* Zr$_6$MoTi$_2$N$_3$ [C2/m], -2% uniaxial strain parallel to [010]: r2SCAN+rVV10 volume 17 Å³/atom